Calculated properties

In₃AlBa₂O₈ (No. 143) by DFT-r2SCAN → E_form -2.28 eV atom⁻¹
ZnCa₂Te₂S (No. 71) by DFT-r2SCAN → E_form -1.45 eV atom⁻¹
Au₃Ti₂Mg (No. 123) by SOGGA → E_form -0.44 eV atom⁻¹
Al₂InP₂As (No. 44) by DFT (LDA) → E_form -0.44 eV atom⁻¹
In₂AuAg₃Ca₂ (No. 115) by DFT-PBEsol → E_form -0.39 eV atom⁻¹
AlAg₃Sr₂ (No. 8) by DFT-HSE06 → E_form -0.25 eV atom⁻¹
ZnRhSr (No. 129) by rMS-RPBEl (remark: doubtful: it includes the strain energy of another functional's geometry) → E_form -0.22 eV atom⁻¹
PbFe₂Sr₃O₉ (No. 164) by DFT (LDA) (remark: doubtful: it includes the strain energy of another functional's geometry) → E_form -2.20 eV atom⁻¹
ordered In₀.₂₅Ga₀.₇₅As (No. 115) by OFR2 → E_form -0.36 eV atom⁻¹
Tl₄CdSb₄Se (No. 160) by vdW-DF3-opt2 (remark: doubtful: it includes the strain energy of another functional's geometry) → E_form 0.08 eV atom⁻¹
TaAl4 (I4/m) by MACE-MPA-0 (machine-learned potential) → E_form -0.23 eV atom⁻¹
Cu₃RbO₂ (No. 164) by LAK (remark: doubtful: it includes the strain energy of another functional's geometry) → E_form -0.93 eV atom⁻¹